{"compound": "strontium bismuth fluoride (SrBiF7)", "space_group": "P21/m", "method": "r2SCAN", "√⟨u²⟩ per Cartesian component for Sr at 0 K [Å]": 0.043, "√⟨u²⟩ per Cartesian component for Bi at 0 K [Å]": 0.030, "√⟨u²⟩ per Cartesian component for F at 0 K [Å]": 0.068}
{"compound": "orpiment (As2S3)", "space_group": "P21/c", "method": "r2SCAN+rVV10", "√⟨u²⟩ per Cartesian component for As at 0 K [Å]": 0.047, "√⟨u²⟩ per Cartesian component for S at 0 K [Å]": 0.058}
{"compound": "LaAlO3", "space_group": "Cmcm", "method": "r2SCAN", "√⟨u²⟩ per Cartesian component for La at 0 K [Å]": 0.033, "√⟨u²⟩ per Cartesian component for Al at 0 K [Å]": 0.043, "√⟨u²⟩ per Cartesian component for O at 0 K [Å]": 0.058}
{"compound": "CsAgTeS3", "space_group": "P21/c", "method": "r2SCAN+rVV10", "√⟨u²⟩ per Cartesian component for Cs at 0 K [Å]": 0.051, "√⟨u²⟩ per Cartesian component for Ag at 0 K [Å]": 0.053, "√⟨u²⟩ per Cartesian component for Te at 0 K [Å]": 0.042, "√⟨u²⟩ per Cartesian component for S at 0 K [Å]": 0.059}
{"compound": "Ca3Rh2Ge3O12", "space_group": "Ia-3d", "method": "r2SCAN", "√⟨u²⟩ per Cartesian component for Ca at 0 K [Å]": 0.047, "√⟨u²⟩ per Cartesian component for Rh at 0 K [Å]": 0.029, "√⟨u²⟩ per Cartesian component for Ge at 0 K [Å]": 0.034, "√⟨u²⟩ per Cartesian component for O at 0 K [Å]": 0.053}
{"compound": "alpha-SnS", "space_group": "Pnma", "method": "r2SCAN+rVV10", "√⟨u²⟩ per Cartesian component for Sn at 0 K [Å]": 0.044, "√⟨u²⟩ per Cartesian component for S at 0 K [Å]": 0.056}
{"compound": "iron tantalum oxide (FeTa2O6)", "space_group": "P42/mnm", "method": "r2SCAN+U", "√⟨u²⟩ per Cartesian component for Fe at 0 K [Å]": 0.042, "√⟨u²⟩ per Cartesian component for Ta at 0 K [Å]": 0.029, "√⟨u²⟩ per Cartesian component for O at 0 K [Å]": 0.054}
{"compound": "copper indium chromium oxide (Cu2InCrO4)", "space_group": "P-3m1", "method": "r2SCAN+U", "√⟨u²⟩ per Cartesian component for Cu at 0 K [Å]": 0.050, "√⟨u²⟩ per Cartesian component for In at 0 K [Å]": 0.033, "√⟨u²⟩ per Cartesian component for Cr at 0 K [Å]": 0.037, "√⟨u²⟩ per Cartesian component for O at 0 K [Å]": 0.051}
{"compound": "C8H6O6Pb", "space_group": "P-1", "method": "r2SCAN+rVV10", "√⟨u²⟩ per Cartesian component for Pb at 0 K [Å]": 0.038, "√⟨u²⟩ per Cartesian component for H at 0 K [Å]": 0.132, "√⟨u²⟩ per Cartesian component for C at 0 K [Å]": 0.058, "√⟨u²⟩ per Cartesian component for O at 0 K [Å]": 0.070}
{"compound": "bismuth tin telluride (Bi4SnTe7)", "space_group": "P-3m1", "method": "r2SCAN+rVV10", "√⟨u²⟩ per Cartesian component for Bi at 0 K [Å]": 0.039, "√⟨u²⟩ per Cartesian component for Sn at 0 K [Å]": 0.045, "√⟨u²⟩ per Cartesian component for Te at 0 K [Å]": 0.041}
{"compound": "Nb3Co2Si", "space_group": "Fd-3m", "method": "r2SCAN", "√⟨u²⟩ per Cartesian component for Nb at 0 K [Å]": 0.037, "√⟨u²⟩ per Cartesian component for Co at 0 K [Å]": 0.039, "√⟨u²⟩ per Cartesian component for Si at 0 K [Å]": 0.045}
{"compound": "C15 CaNi2", "space_group": "Fd-3m", "method": "r2SCAN", "√⟨u²⟩ per Cartesian component for Ca at 0 K [Å]": 0.050, "√⟨u²⟩ per Cartesian component for Ni at 0 K [Å]": 0.044}